Calculated properties

According to r2SCAN on HSE06 geometries, a nitrogen interstitial neighboring a substitutional yttrium impurity at the aluminum site in AlN (aluminium nitride) (charge +2, spin 1/2, about C1 symmetry, nucleus: Al with 4 N at 1.82 to 1.96 Å, 2.79 Å from the atom with the most spin) (remark: the isotropic part lacks core polarization) has an isotropic ²⁷Al hyperfine coupling a of 33.2 MHz and an axial ²⁷Al hyperfine coupling b (A∥ = a + 2b) of 7.44 MHz.